{"formula": "Sr3Mg2Li2As4", "sg": "P-3m1", "xc": "DFT (PBEsol)", "computed Eg [eV]": 1.02}
{"formula": "AgCuIn4", "sg": "C2/m", "xc": "DFT (PBEsol)", "remark": "doubtful: it relaxed to a cell whose proportions differ from the given one's by over 8%", "computed Eg [eV]": 0.00}
{"formula": "BeMg3SeTe3", "sg": "Amm2", "xc": "WC", "computed Eg [eV]": 2.02}
{"formula": "Mg4LaGe3", "sg": "P4/mmm", "xc": "r2SCAN+SOC", "computed Eg [eV]": 0.00}